r2SCAN gives RuSr3O6 in No. 148 (for T = 300 K) a third-order force as a percentage of the second-order force for classical thermal displacements of 16, a percent of heat-carrying phonon scattering due to four-phonon processes of 4 and a percentage contribution of tunneling to thermal conductivity of 7.

r²SCAN+U gives Al4CoZnO8 in No. 216 (for T = 300 K) a third-order force as a percentage of the second-order force for classical thermal displacements of 13, a percent of heat-carrying phonon scattering due to four-phonon processes of 3 and a percentage contribution of tunneling to thermal conductivity of 3.

r2SCAN predicts that Ga2EuSi2O8 in No. 147 (for T = 300 K) has a third-order force as a percentage of the second-order force for classical thermal displacements of 15, a percent of heat-carrying phonon scattering due to four-phonon processes of 15 and a percentage contribution of tunneling to thermal conductivity of 9.

r2SCAN gives Cr2MnAg2S6 in No. 12 (for T = 300 K) a third-order force as a percentage of the second-order force for classical thermal displacements of 17, a percent of heat-carrying phonon scattering due to four-phonon processes of 15 and a percentage contribution of tunneling to thermal conductivity of 3.

r²SCAN+rVV10 gives MgCaTe2 in No. 166 (for T = 300 K) a third-order force as a percentage of the second-order force for classical thermal displacements of 23, a percent of heat-carrying phonon scattering due to four-phonon processes of 12 and a percentage contribution of tunneling to thermal conductivity of 4.

r2SCAN predicts that ZrCu2Te2S in No. 12 (for T = 300 K) has a third-order force as a percentage of the second-order force for classical thermal displacements of 21, a percent of heat-carrying phonon scattering due to four-phonon processes of 7 and a percentage contribution of tunneling to thermal conductivity of 3.

r²SCAN+rVV10 predicts that Tl2B2Se7 in No. 15 (for T = 300 K) has a third-order force as a percentage of the second-order force for classical thermal displacements of 18, a percent of heat-carrying phonon scattering due to four-phonon processes of 12 and a percentage contribution of tunneling to thermal conductivity of 21.

r²SCAN+U gives weberite-type U2Ba2O7 (for T = 300 K) a third-order force as a percentage of the second-order force for classical thermal displacements of 15, a percent of heat-carrying phonon scattering due to four-phonon processes of 20 and a percentage contribution of tunneling to thermal conductivity of 31.